Computed values

Calculations on C₁₃H₁₁ClF₂N₂O₃ (space group P-1) with r²SCAN + SOC yield a valence spin splitting of 0.00 meV, a valence spin splitting coefficient α of 0.00 eV Å, a conduction spin splitting of 0.00 meV and a conduction spin splitting coefficient α of 0.00 eV Å.

Calculations on ScO₂ (space group C2/m) with r²SCAN + SOC yield a valence spin splitting of 0.00 meV, a valence spin splitting coefficient α of 0.00 eV Å, a conduction spin splitting of 0.00 meV and a conduction spin splitting coefficient α of 0.00 eV Å.

With r²SCAN + SOC, we obtain for Hg(NO3)(OH) (space group P21/c) a valence spin splitting of 0.00 meV, a valence spin splitting coefficient α of 0.00 eV Å, a conduction spin splitting of 0.00 meV and a conduction spin splitting coefficient α of 0.00 eV Å.

Calculations on Cr₂ScAgO₈ (space group I-4m2) with r²SCAN + SOC yield a valence spin splitting of 0.00 meV and a conduction spin splitting of 0.00 meV.

Calculations on C₂₆H₁₉N₃O₆ (space group C2) with r²SCAN + SOC yield a valence spin splitting of 0.00 meV and a conduction spin splitting of 0.00 meV.

Calculations on BiPO4 (space group I41/amd) with r²SCAN + SOC yield a valence spin splitting of 0.00 meV, a valence spin splitting coefficient α of 0.00 eV Å, a conduction spin splitting of 0.00 meV and a conduction spin splitting coefficient α of 0.00 eV Å.

Calculations on Rb2Pb2USe6 (space group C2/m) with r²SCAN + SOC yield a valence spin splitting of 0.00 meV, a valence spin splitting coefficient α of 0.00 eV Å, a conduction spin splitting of 0.00 meV and a conduction spin splitting coefficient α of 0.00 eV Å.

With r²SCAN + SOC, we obtain for NbAuCs₂S₄ (space group Fddd) a valence spin splitting of 0.00 meV, a valence spin splitting coefficient α of 0.00 eV Å, a conduction spin splitting of 0.00 meV and a conduction spin splitting coefficient α of 0.00 eV Å.